First-principles data

crystal	space group	system	theory	remark	result
quartz (silica)	#154	defect pair of an O monovacancy and a B atom occupying a Si lattice site, net magnetization 1 μB (q = 0), 0 μB (q = -1)	DD-r2SCAN	the pair isn't bound at some charges; one vibration describes it poorly; such barriers missed their lab check, and real ones can be far lower	classical electron capture barrier at charge 0 from the configuration coordinate diagram 0.96 eV; Marcus barrier height for electron trapping at the defect with charge 0 0.05 eV
wurtzite gallium nitride	-	Sr atom occupying a Ga lattice site, net magnetization 1 μB (q = 0), 0 μB (q = -1)	HISS	from an extrapolated curve; such barriers missed their lab check, and real ones can be far lower	E_b,p (classical, CC diagram, q = -1 before capture) 0.07 eV
monoclinic HfO2	P21/c	interstitial F, net spin 1 μB at charge 0 and 0 μB at charge -1, in a metastable form at charge 0	DD-r2SCAN	the host also self-traps holes; from an extrapolated curve; such barriers missed their lab check, and real ones can be far lower	E_b,p (classical, CC diagram, q = -1 before capture) 0.01 eV
zincblende indium phosphide	-	Ir atom occupying an In lattice site, net magnetization 1 μB (q = +1), 2 μB (q = 0)	HISS	the spin is unsure; from an extrapolated curve; such barriers missed their lab check, and real ones can be far lower	classical electron capture barrier at charge +1 from the configuration coordinate diagram 0.68 eV; E_b,p (classical, CC diagram, q = 0 before capture) 0.36 eV
β-silicon nitride	#176	P atom occupying a Si lattice site, net magnetization 0 μB (q = +1), 1 μB (q = 0)	DD-r2SCAN	one charge is never the lowest (negative U); the carrier changes its orbital on the way; from an extrapolated curve; such barriers missed their lab check, and real ones can be far lower	classical electron capture barrier at charge +1 from the configuration coordinate diagram 0.01 eV
diamond cubic silicon	-	Se-vacancy complex, net magnetization 1 μB (q = +1), 2 μB (q = 0)	DD-r2SCAN	the spin is unsure; the carrier changes its orbital on the way; from an extrapolated curve; such barriers missed their lab check, and real ones can be far lower	classical electron capture barrier at charge +1 from the configuration coordinate diagram 0.34 eV; E_b,p (classical, CC diagram, q = 0 before capture) 0.14 eV
monoclinic ZrO2	P21/c	Cr on Zr's site, net spin 1 μB at charge +1 and 2 μB at charge 0	HSE	the host also self-traps holes; such barriers missed their lab check, and real ones can be far lower	E_b,p (classical, CC diagram, q = 0 before capture) 0.01 eV; Marcus activation energy for hole capture by the defect in charge state 0 0.02 eV
IGZO (InGaZnO₄)	#10	Re atom occupying a Ga lattice site, ordered cation arrangement, net magnetization 1 μB (q = +3), 2 μB (q = +2)	r²SCAN	from an extrapolated curve; such barriers missed their lab check, and real ones can be far lower	classical electron capture barrier at charge +3 from the configuration coordinate diagram 0.05 eV
alpha-alumina	-	Hf atom occupying an Al lattice site, net magnetization 1 μB (q = 0), 0 μB (q = -1)	HISS	a lower electronic state was found; one vibration describes it poorly; such barriers missed their lab check, and real ones can be far lower	classical electron capture barrier at charge 0 from the configuration coordinate diagram 0.40 eV; Marcus barrier height for electron trapping at the defect with charge 0 0.14 eV
diamond-cubic germanium	#227	substitutional Ta, net magnetization 1 μB (q = 0), 2 μB (q = -1)	DD-r2SCAN	from an extrapolated curve; such barriers missed their lab check, and real ones can be far lower	E_b,p (classical, CC diagram, q = -1 before capture) 0.40 eV
β-gallium oxide	-	Mn atom occupying a Ga lattice site, 6-fold O-coordinated Ga site, mean distance 2.00 Å, total magnetic moment 3 μB for q = +1 and 4 μB for q = 0	DD-r2SCAN	from an extrapolated curve; such barriers missed their lab check, and real ones can be far lower	classical electron capture barrier at charge +1 from the configuration coordinate diagram 0.54 eV
4H-silicon carbide	-	Os atom occupying a Si lattice site, at the h site of Si, total magnetic moment 0 μ_B for q = 0 and 1 μ_B for q = -1	DD-r2SCAN	such barriers missed their lab check, and real ones can be far lower	classical electron capture barrier at charge 0 from the configuration coordinate diagram 0.07 eV; Marcus barrier height for electron trapping at the defect with charge 0 0.06 eV
zinc-blende SiGe	F-43m	Ta on Si's site, an ordered alloy, net spin 1 μB at charge 0 and 2 μB at charge -1	DD-r2SCAN	such barriers missed their lab check, and real ones can be far lower	classical electron capture barrier at charge 0 from the configuration coordinate diagram 2.25 eV; Marcus barrier height for electron trapping at the defect with charge 0 2.09 eV; Marcus activation energy for hole capture by the defect in charge state -1 2.39 eV
cubic indium oxide	-	S atom occupying an O lattice site, net magnetization 0 μB (q = +4), 1 μB (q = +3), metastable geometry for q = +4	r²SCAN	the same atoms are lower as another defect; one charge is never the lowest (negative U); one vibration describes it poorly; one charge would lose its carrier to a band; the carrier changes its orbital on the way; from an extrapolated curve; such barriers missed their lab check, and real ones can be far lower	classical electron capture barrier at charge +4 from the configuration coordinate diagram 0.09 eV; Marcus barrier height for electron trapping at the defect with charge +4 0.05 eV
HfZrO4	Pc	vacancy of Zr, net spin 1 μB at charge -1 and 0 μB at charge -2	HISS	the host also self-traps holes; from an extrapolated curve; such barriers missed their lab check, and real ones can be far lower	E_b,p (classical, CC diagram, q = -2 before capture) 0.09 eV